When the La–vacancy complex (La_Zr–v_O) in monoclinic ZrO2 (charge 0, spin 1/2, on the O site with 3 Zr at a mean 2.09 Å, about C1 symmetry, nucleus: Zr with 7 O at 2.04 to 2.29 Å, 3.46 Å from the atom with the most spin) is calculated with r2SCAN on HSE06 geometries (remark: not checked against measurements), the ⁹¹Zr quadrupole coupling constant C_Q is -22.3 MHz.